Computed values

[PET-OMat-S (machine-learned potential)] Y2Ni2CSi2 (C2/m), at 1.5 GPa (remark: without LO-TO splitting): top optical phonon = 784 cm-1